DFT results

Task: estimate the LAK on r2SCAN geometries result for an O atom (bonded to 1 In, 2 Ga and 1 Zn; 2.58 Å from the defect) at an O vacancy holding one H (charge +1; as H on metal; the missing O was bonded to 1 In, 2 Ga and 1 Zn; nearest metals Ga at 1.8 Å, Zn at 2.1 Å, Ga at 2.3 Å, In at 2.4 Å and Ga at 3.5 Å) in amorphous phase of In-Ga-Zn-O with 1:4:1 cation stoichiometry (remark: such values missed their lab check; a learned potential made the glass).
Answer: C_Q(¹⁷O) -2.62 MHz

Q: What does r2SCAN with semicore states give for an O atom (bonded to 3 In and 2 Ga at 2.06 to 2.54 Å) in a-InGaO (In:Ga = 2:1) (defect-free quenched configuration #3) (remark: such values missed their lab check; a learned potential made the glass)?
A: The C_Q(¹⁷O) is -2.45 MHz.